We ran SG4 on Ir7In in No. 225 and found that its shear modulus (VRH average) is 188.6 GPa, its Young's modulus E in the Hill approximation is 478.0 GPa, its c11 is 524.4 GPa, its c12 is 250.7 GPa, its c44 is 233.8 GPa and its νH is 0.267.
We ran MACE-MPA-0 (machine-learned potential) on HgCdZn5O7 in No. 160 and found that its shear modulus (VRH average) is 27.71 GPa, its Young's modulus E in the Hill approximation is 76.74 GPa, its c11 is 155.7 GPa, its c12 is 81.69 GPa, its c13 is 79.34 GPa and its c33 is 213.4 GPa.
When Sc2CoAs in No. 38 is calculated with MACE-MPA-0 (machine-learned potential), the shear modulus (VRH average) is 48.18 GPa, the Young's modulus E in the Hill approximation is 124.4 GPa, the νH is 0.291, the longitudinal sound speed in the polycrystalline material is 5.545 km/s, the transverse elastic wave velocity in the polycrystal is 3.009 km/s and the Debye temperature from elastic constants is 385.3 K.
We ran MACE-MPA-0 (machine-learned potential) on Rb3NbO8 in No. 121 and found that its shear modulus (VRH average) is 17.75 GPa, its Young's modulus E in the Hill approximation is 46.36 GPa, its c11 is 71.94 GPa, its c12 is 28.58 GPa, its c13 is 25.32 GPa and its c33 is 57.90 GPa.
When C4H20B4Br2N2O6 in No. 2 (at 3 GPa) is calculated with rVV10, the shear modulus (VRH average) is 10.48 GPa, the Young's modulus E in the Hill approximation is 28.43 GPa and the νH is 0.356.
When La2MnIr2 in No. 12 is calculated with PET-OMat-S (machine-learned potential), the shear modulus (VRH average) is 21.69 GPa, the Young's modulus E in the Hill approximation is 60.30 GPa, the νH is 0.390, the longitudinal sound speed in the polycrystalline material is 3.349 km/s, the transverse elastic wave velocity in the polycrystal is 1.422 km/s and the Debye temperature from elastic constants is 170.3 K.
When NbCu3 in No. 225 is calculated with PET-MAD-S 1.6 (machine-learned potential), the shear modulus (VRH average) is 42.64 GPa, the Young's modulus E in the Hill approximation is 117.7 GPa, the c11 is 246.8 GPa, the c12 is 92.59 GPa, the c13 is 152.8 GPa and the c33 is 187.2 GPa.
We ran EAM (force field) on NiAg in Pmma and found that its shear modulus (VRH average) is 30.36 GPa, its Young's modulus E in the Hill approximation is 84.24 GPa, its νH is 0.387, its longitudinal sound speed in the polycrystalline material is 4.166 km/s, its transverse elastic wave velocity in the polycrystal is 1.787 km/s and its Debye temperature from elastic constants is 246.3 K.
We ran PET-OMat-S (machine-learned potential) on Cs2InCrCl6 in Fm-3m (remark: not the ground state) and found that its shear modulus (VRH average) is 8.65 GPa, its Young's modulus E in the Hill approximation is 22.59 GPa, its c11 is 38.50 GPa, its c12 is 9.69 GPa, its c44 is 6.07 GPa and its νH is 0.305.
When PbCdSnSe3 in No. 156 is calculated with PET-OMAD-S (machine-learned potential), the shear modulus (VRH average) is 23.01 GPa, the Young's modulus E in the Hill approximation is 60.56 GPa, the c11 is 81.77 GPa, the c12 is 39.16 GPa, the c13 is 43.11 GPa and the c33 is 79.86 GPa.
When Ca4BiTe2Br in Cmme is calculated with PET-OMat-S+D3(BJ) (machine-learned potential), the shear modulus (VRH average) is 22.83 GPa, the Young's modulus E in the Hill approximation is 57.06 GPa, the largest normal-mode wavenumber at the simulation cell's Brillouin-zone center is 226.8 cm^-1, the energy relative to the I4/mmm ordering is 17.20 meV atom⁻¹, the νH is 0.250 and the longitudinal sound speed in the polycrystalline material is 3.813 km/s.
We ran MACE-MPA-0 (machine-learned potential) on Co2NiAgAl4 in No. 25 (lattice fixed to that of Co2NiCuAl4) and found that its shear modulus (VRH average) is 77.99 GPa, its Young's modulus E in the Hill approximation is 208.9 GPa, its νH is 0.339, its longitudinal sound speed in the polycrystalline material is 6.881 km/s, its transverse elastic wave velocity in the polycrystal is 3.393 km/s and its Debye temperature from elastic constants is 495.1 K.
When Sr2LuSbO6 in No. 12 is calculated with DFT (r2SCAN), the shear modulus (VRH average) is 74.77 GPa, the Young's modulus E in the Hill approximation is 193.0 GPa, the νH is 0.291, the longitudinal sound speed in the polycrystalline material is 6.093 km/s and the transverse elastic wave velocity in the polycrystal is 3.310 km/s.
When Ni2Co3Pd2 in No. 12 is calculated with EAM (force field), the shear modulus (VRH average) is 54.21 GPa, the Young's modulus E in the Hill approximation is 146.6 GPa, the νH is 0.352, the longitudinal sound speed in the polycrystalline material is 4.934 km/s, the transverse elastic wave velocity in the polycrystal is 2.355 km/s and the Debye temperature from elastic constants is 341.6 K.
We ran SevenNet-l3i5 (machine-learned potential) on Zr3Pd2Cu in No. 65 (remark: doubtful: it relaxed to a cell whose proportions differ from the given one's by over 8%) and found that its shear modulus (VRH average) is 19.25 GPa, its Young's modulus E in the Hill approximation is 55.17 GPa, its νH is 0.433, its longitudinal sound speed in the polycrystalline material is 4.440 km/s, its transverse elastic wave velocity in the polycrystal is 1.528 km/s and its Debye temperature from elastic constants is 195.7 K.
We ran PET-OMAD-S (machine-learned potential) on CsGeBiI6 in No. 149 and found that its shear modulus (VRH average) is 2.83 GPa, its Young's modulus E in the Hill approximation is 7.68 GPa, its c11 is 15.70 GPa, its c12 is 8.79 GPa, its c13 is 7.51 GPa and its c33 is 7.91 GPa.
We ran PET-OMat-S (machine-learned potential) on Be2Zn5S5Se2 in No. 160 and found that its shear modulus (VRH average) is 34.84 GPa, its Young's modulus E in the Hill approximation is 89.47 GPa, its c11 is 116.8 GPa, its c12 is 44.91 GPa, its c13 is 38.95 GPa and its c33 is 143.9 GPa.
We ran SevenNet-l3i5 (machine-learned potential) on FeAuBi4 in No. 10 and found that its shear modulus (VRH average) is 15.08 GPa, its Young's modulus E in the Hill approximation is 41.96 GPa, its νH is 0.392, its longitudinal sound speed in the polycrystalline material is 2.698 km/s, its transverse elastic wave velocity in the polycrystal is 1.139 km/s and its Debye temperature from elastic constants is 129.6 K.
When RuFe2AlC in No. 123 is calculated with MACE-MPA-0 (machine-learned potential), the shear modulus (VRH average) is 105.7 GPa, the Young's modulus E in the Hill approximation is 265.6 GPa, the c11 is 316.7 GPa, the c12 is 115.2 GPa, the c13 is 96.88 GPa and the c33 is 391.8 GPa.
We ran Stillinger-Weber (force field) on Zn2Hg2SSe3 in No. 156 and found that its shear modulus (VRH average) is 25.30 GPa, its Young's modulus E in the Hill approximation is 67.11 GPa, its c11 is 105.0 GPa, its c12 is 49.68 GPa, its c13 is 43.01 GPa and its c33 is 99.27 GPa.
We ran SevenNet-0 (machine-learned potential) on BaSrFeSbO6 in No. 216 and found that its shear modulus (VRH average) is 82.47 GPa, its Young's modulus E in the Hill approximation is 207.2 GPa, its c11 is 230.6 GPa, its c12 is 97.27 GPa, its c44 is 95.09 GPa and its νH is 0.256.
We ran PET-OMat-S (machine-learned potential) on RuCu3Al6 in No. 156 and found that its shear modulus (VRH average) is 62.10 GPa, its Young's modulus E in the Hill approximation is 157.3 GPa, its c11 is 190.9 GPa, its c12 is 84.57 GPa, its c13 is 53.00 GPa and its c33 is 250.8 GPa.
When Sr2HgGe in No. 221 is calculated with PET-OMAD-S (machine-learned potential), the shear modulus (VRH average) is 21.30 GPa, the Young's modulus E in the Hill approximation is 52.91 GPa, the largest normal-mode wavenumber at the simulation cell's Brillouin-zone center is 140.5 cm^-1, the energy relative to the Fm-3m ordering is 47.34 meV atom⁻¹, the νH is 0.242 and the longitudinal sound speed in the polycrystalline material is 3.101 km/s.
We ran DFT (r2SCAN) on Au2AlGaSSe3 in No. 1 (lattice fixed to that of Ag2AlGaSSe3) and found that its shear modulus (VRH average) is 16.63 GPa, its Young's modulus E in the Hill approximation is 43.54 GPa, its νH is 0.309, its longitudinal sound speed in the polycrystalline material is 3.012 km/s and its transverse elastic wave velocity in the polycrystal is 1.583 km/s.
When ordered InAs0.25Sb0.75 in No. 121 is calculated with DFT (PBEsol), the shear modulus (VRH average) is 22.28 GPa, the Young's modulus E in the Hill approximation is 57.70 GPa, the c11 is 66.65 GPa, the c12 is 36.97 GPa, the c13 is 37.07 GPa and the c33 is 66.33 GPa.
When PtCuPO2 in No. 36 is calculated with DFT (r2SCAN), the shear modulus (VRH average) is 43.63 GPa, the Young's modulus E in the Hill approximation is 117.6 GPa, the νH is 0.347, the longitudinal sound speed in the polycrystalline material is 4.827 km/s, the transverse elastic wave velocity in the polycrystal is 2.335 km/s and the Debye temperature from elastic constants is 329.4 K.
When SbAs7O12 in P1 is calculated with SevenNet-0+D3(BJ) (machine-learned potential), the shear modulus (VRH average) is 11.07 GPa, the Young's modulus E in the Hill approximation is 27.17 GPa and the νH is 0.227.
We ran MACE-MPA-0 (machine-learned potential) on BaScPd2Sb2 in P-3m1 and found that its shear modulus (VRH average) is 26.10 GPa, its Young's modulus E in the Hill approximation is 68.08 GPa, its c11 is 119.0 GPa, its c12 is 48.58 GPa, its c13 is 32.80 GPa and its c33 is 74.82 GPa.
We ran EAM (force field) on WMo2Pt2 in No. 107 (remark: doubtful: it relaxed to a cell whose proportions differ from the given one's by over 8%) and found that its shear modulus (VRH average) is 84.07 GPa, its Young's modulus E in the Hill approximation is 226.0 GPa, its c11 is 343.6 GPa, its c12 is 188.0 GPa, its c13 is 196.1 GPa and its c33 is 330.3 GPa.
We ran PET-OMAD-S (machine-learned potential) on Hf3ZrBi2As2 in No. 156 and found that its shear modulus (VRH average) is 54.60 GPa, its Young's modulus E in the Hill approximation is 140.2 GPa, its c11 is 150.1 GPa, its c12 is 71.06 GPa, its c13 is 93.29 GPa and its c33 is 168.1 GPa.
When Mo3S4Se2 in Cm is calculated with PET-MAD-S 1.6+D3(BJ) (machine-learned potential), the shear modulus (VRH average) is 34.16 GPa, the Young's modulus E in the Hill approximation is 82.00 GPa and the νH is 0.200.
We ran SevenNet-0+D3(BJ) (machine-learned potential) on Cs2CdS2 in No. 72 and found that its shear modulus (VRH average) is 7.31 GPa, its Young's modulus E in the Hill approximation is 19.70 GPa, its νH is 0.347, its longitudinal sound speed in the polycrystalline material is 2.693 km/s, its transverse elastic wave velocity in the polycrystal is 1.303 km/s and its Debye temperature from elastic constants is 134.4 K.